When Al$_{4}$PSb$_{2}$As in Pmm2, #25 (at p = 8 GPa) is calculated with PBE (remark: without LO-TO splitting), the highest Γ-point phonon frequency is 434 1/cm.